Li2Cu2HfSe4 (space group P222) was studied in GGA-PBE, where its ρ equals 5.16 g/cm³, its signed distance to the hull of all other phases (positive above) equals 68 meV per atom and its cohesion energy equals 3.86 eV atom⁻¹.
orthorhombic copper(I) sulfide (Cu2S) (space group No. 63) was studied in r2SCAN+rVV10, where its ρ equals 5.58 g/cm³, its signed distance to the hull of all other phases (positive above) equals 37 meV per atom, its cohesion energy equals 3.97 eV atom⁻¹ and its electronic DOS g(E_F) equals 0.04 per eV per atom. As measured, Cu2S (chalcocite, P21/c) has a density of 5.6 g/cm³ (293 K). As measured, Cu2S (phase not stated) has a cohesive energy of 3.55 eV per atom (heats of formation).
Within r2SCAN+U, Sr2CoIrO6 (space group P-1) is found to have a ρ of 7.05 g/cm³ and a signed distance to the hull of all other phases (positive above) of -26 meV per atom.
orthorhombic La2FeO2S2 (space group No. 49) was studied in r²SCAN, where its ρ equals 5.20 g/cm³, its signed distance to the hull of all other phases (positive above) equals 6 meV per atom and its cohesion energy equals 6.07 eV atom⁻¹.
Within r2SCAN+rVV10, Ba4S3I2 (space group C2/m) is found to have a ρ of 4.20 g/cm³, a signed distance to the hull of all other phases (positive above) of 79 meV per atom and a cohesion energy of 4.59 eV atom⁻¹.
hexagonal NiWN2 (space group No. 194) (no spin) was studied in r²SCAN, where its ρ equals 12.04 g/cm³, its cohesion energy equals 5.77 eV atom⁻¹ and its electronic DOS g(E_F) equals 0.221 per eV per atom.
Within r²SCAN, tetragonal Ti3CuP2 (space group No. 115) is found to have a ρ of 5.29 g/cm³, a signed distance to the hull of all other phases (positive above) of 136 meV per atom, a cohesion energy of 5.04 eV atom⁻¹ and an electronic DOS g(E_F) of 0.60 per eV per atom.
monoclinic Cu2ZrTe3 (space group No. 12) was studied in r²SCAN, where its ρ equals 6.54 g/cm³, its signed distance to the hull of all other phases (positive above) equals -45 meV per atom and its cohesion energy equals 3.99 eV atom⁻¹.